Task: estimate the DD-r2SCAN result for O-site N complexed with a H interstitial (N_O–H_i) in periclase (magnesium monoxide) (lowest-energy configuration for each charge state) (remark: not checked against measurements).
Answer: relaxation volume (charge +1, Fermi level at the valence band top) 6.5 Å³ and relaxation volume (charge +1, Fermi level at the conduction band bottom) 16.8 Å³

Task: estimate the r²SCAN result for a substitutional Au atom (Au_Rh) in face-centered cubic metallic rhodium (remark: the same calculation in PBEsol missed its lab check).
Answer: relaxation volume 3.6 Å³, slope of the formation energy with tensile biaxial strain in the (111) plane -92 meV/% and slope of the formation energy with tensile strain under uniaxial stress along [100] -24 meV/%

Q: What does r²SCAN give for interstitial Os in OsAl (space group Pm-3m) (remark: a host atom left its site as it relaxed)?
A: The relaxation volume (216-site supercell) is 29.6 Å³, the distance from the defect atom to the nearest Al atom is 2.18 Å and the Bader charge of the Os defect atom is -1.49 e.

Q: What does DD-r2SCAN give for interstitial Be in diamond cubic Si (space group Fd-3m) (in its lowest form at each charge)?
A: The relaxation volume (charge +2, Fermi level at the valence band top) is 3.9 Å³, the relaxation volume (charge +2, Fermi level at the conduction band bottom) is -1.6 Å³, the slope of the formation energy with tensile biaxial strain in the (001) plane (charge +2, Fermi level at the valence band top) is -30 meV/% and the slope of the formation energy with tensile strain under uniaxial stress along [110] (charge +2, Fermi level at the valence band top) is -14 meV/%.

Q: What does r²SCAN give for interstitial H next to interstitial O in zinc-blende SiGe (space group F-43m) (an ordered alloy, in its lowest form at each charge) (remark: not checked against measurements)?
A: The relaxation volume (charge +1, Fermi level at the valence band top) is 16.8 Å³, the relaxation volume (charge +1, Fermi level at the conduction band bottom) is 14.0 Å³, the slope of the formation energy with tensile biaxial strain in the (001) plane (charge +1, Fermi level at the valence band top, minimum over orientations) is -124 meV/%, the slope of the formation energy with tensile biaxial strain in the (001) plane (charge +1, Fermi level at the valence band top, maximum over orientations) is -109 meV/%, the slope of the formation energy with tensile strain under uniaxial stress along [110] (charge +1, Fermi level at the valence band top, minimum over orientations) is -109 meV/% and the slope of the formation energy with tensile strain under uniaxial stress along [110] (charge +1, Fermi level at the valence band top, maximum over orientations) is -4 meV/%.

Q: What does HSE06 give for Si-site Ti (Ti_Si) in sinoite (disilicon dinitride oxide) (lowest-energy configuration for each charge state) (remark: not checked against measurements)?
A: The relaxation volume (charge -1, Fermi level at the valence band top) is 13.2 Å³ and the relaxation volume (charge -1, Fermi level at the conduction band bottom) is 3.9 Å³.

Task: estimate the r²SCAN result for Cl_i migration in iridium (space group Fm-3m) (highest saddle point along the three-dimensional migration path, Cl with 7 Ir in its first coordination shell) (remark: rough, from a coarse k-mesh).
Answer: relaxation volume 23.4 Å³

Task: estimate the r²SCAN result for a vacancy of O next to interstitial H in InGaZnO4 (space group P2/m) (with its cations ordered, in its lowest form at each charge) (remark: not checked against measurements).
Answer: relaxation volume (charge +1, Fermi level at the valence band top) 0.4 Å³, relaxation volume (charge +1, Fermi level at the conduction band bottom) 3.6 Å³, slope of the formation energy with tensile biaxial strain in the (001) plane (charge +1, Fermi level at the valence band top) 79 meV/% and slope of the formation energy with tensile strain under uniaxial stress along [100] (charge +1, Fermi level at the valence band top) 9 meV/%

Q: What does r²SCAN give for F trapped at a vacancy of Ti in TiN (space group Fm-3m) (F next to 3 Ti and 4 N) (remark: rough, from a coarse k-mesh)?
A: The relaxation volume is 4.2 Å³.

Task: estimate the PBEsol result for an O interstitial (O_i) in 3C-carborundum (at the global minimum of its migration energy profile) (remark: depends on the cell's size; not checked against measurements).
Answer: relaxation volume (charge 0) 9.9 Å³

Task: estimate the r²SCAN result for Mg on Ru's site in RuAl (space group Pm-3m).
Answer: relaxation volume (216-site supercell) 5.7 Å³, distance from the defect atom to the nearest Al atom 2.73 Å and Bader charge of the Mg defect atom 1.57 e

Task: estimate the PBEsol result for an Ag interstitial (Ag_i) in bixbyite indium sesquioxide (space group Ia-3) (at the global minimum of its migration energy profile) (remark: not checked against measurements).
Answer: relaxation volume (charge +1, Fermi level at the valence band top) 15.0 Å³ and relaxation volume (charge +1, Fermi level at the conduction band bottom) 20.3 Å³

Q: What does r²SCAN give for a N interstitial (N_i) in c-boron nitride (lowest-energy configuration for each charge state) (remark: not checked against measurements)?
A: The relaxation volume (charge +1, Fermi level at the valence band top) is 10.6 Å³, the relaxation volume (charge +1, Fermi level at the conduction band bottom) is 11.1 Å³, the slope of the formation energy with tensile biaxial strain in the (001) plane (charge +1, Fermi level at the valence band top, minimum over orientations) is -516 meV/%, the slope of the formation energy with tensile biaxial strain in the (001) plane (charge +1, Fermi level at the valence band top, maximum over orientations) is -190 meV/%, the slope of the formation energy with tensile strain under uniaxial stress along [110] (charge +1, Fermi level at the valence band top, minimum over orientations) is -260 meV/% and the slope of the formation energy with tensile strain under uniaxial stress along [110] (charge +1, Fermi level at the valence band top, maximum over orientations) is -96 meV/%.

Task: estimate the r²SCAN result for Al-site Cu (Cu_Al) in titanium trialuminide (space group I4/mmm) (2b sublattice of Al, Strukturbericht D0_22).
Answer: relaxation volume (256-site supercell) -2.0 Å³, distance from the defect atom to the nearest Ti atom 2.73 Å and Bader charge of the Cu defect atom -0.84 e

Task: estimate the r²SCAN result for H migration by the interstitial mechanism in NiSi (space group Pnma) (at the highest saddle for diffusion in three dimensions, H next to 1 Ni and 3 Si) (remark: rough, from a coarse k-mesh).
Answer: relaxation volume 3.3 Å³

Q: What does DD-r2SCAN give for Al-site Li (Li_Al) in wurtzite aluminium nitride (lowest-energy configuration for each charge state) (remark: not checked against measurements)?
A: The relaxation volume (charge 0) is 4.5 Å³, the slope of the formation energy with tensile biaxial strain in the (001) plane (charge 0) is -123 meV/%, the slope of the formation energy with tensile strain under uniaxial stress along [100] (charge 0, minimum over orientations) is -66 meV/% and the slope of the formation energy with tensile strain under uniaxial stress along [100] (charge 0, maximum over orientations) is -33 meV/%.

Task: estimate the DD-r2SCAN result for Si-site Ir (Ir_Si) in α-quartz silicon(IV) oxide (lowest-energy configuration for each charge state) (remark: not checked against measurements).
Answer: relaxation volume (charge 0) 35.8 Å³

Q: What does HSE06 give for Zr-site Fe (Fe_Zr) in monoclinic zirconium oxide (lowest-energy configuration for each charge state) (remark: not checked against measurements)?
A: The relaxation volume (charge -1, Fermi level at the valence band top) is -2.4 Å³ and the relaxation volume (charge -1, Fermi level at the conduction band bottom) is -1.8 Å³.

Q: What does HSE06 give for Al-site Hf (Hf_Al) in theta-aluminium oxide (lowest-energy configuration for each charge state) (remark: not checked against measurements)?
A: The relaxation volume (charge -1, Fermi level at the valence band top) is 13.1 Å³, the relaxation volume (charge -1, Fermi level at the conduction band bottom) is 5.8 Å³, the slope of the formation energy with tensile biaxial strain in the (001) plane (charge -1, Fermi level at the valence band top) is -285 meV/% and the slope of the formation energy with tensile strain under uniaxial stress along [100] (charge -1, Fermi level at the valence band top) is -102 meV/%.

Q: What does HSE06 give for a Fe interstitial (Fe_i) in ordered Hf0.5Zr0.5O2 (space group Pc) (ordered phase of the alloy, lowest-energy point on the hopping path) (remark: a rival form or path lies close; not checked against measurements)?
A: The relaxation volume (charge 0) is 10.6 Å³.

Task: estimate the PBEsol result for Ag on Sc's site in L12 Al3Sc (space group Pm-3m) (remark: not checked against measurements).
Answer: relaxation volume 1.0 Å³, slope of the formation energy with tensile biaxial strain in the (001) plane -9 meV/% and slope of the formation energy with tensile strain under uniaxial stress along [100] -4 meV/%

Task: estimate the r²SCAN result for Cd on Mo's site in Mo (space group Im-3m) (remark: the same calculation in PBEsol missed its lab check).
Answer: relaxation volume 3.0 Å³, slope of the formation energy with tensile biaxial strain in the (110) plane -56 meV/% and slope of the formation energy with tensile strain under uniaxial stress along [100] -26 meV/%

Task: estimate the HSE06 result for O on N's site next to a vacancy of N in beta-Si3N4 (space group P63/m) (in its lowest form at each charge) (remark: not checked against measurements).
Answer: relaxation volume (charge -1, Fermi level at the valence band top) 0.3 Å³ and relaxation volume (charge -1, Fermi level at the conduction band bottom) -2.0 Å³

Q: What does r²SCAN give for Si-site Cl (Cl_Si) in dihafnium silicide (space group I4/mcm)?
A: The relaxation volume (192-site supercell) is -0.4 Å³ and the distance from the defect atom to the nearest Si atom is 2.78 Å.